DFT results

| Compound | System | Functional | Remark | Segregation energy from an interstitial site in bulk NiSi2 (negative if bound) (most stable site) [eV] |
|---|---|---|---|---|
| interstitial N at the coincidence interface of Si-terminated NiSi2(111) with N-terminated TiN(111) | one solute atom per 0.88 nm², matched at 7:12 surface cells, rotated by 10.9°, TiN strained by -2.8% and -2.8% | RPBE | not checked against measurements; an idealized interface, with no sites tried inside the TiN | -1.86 |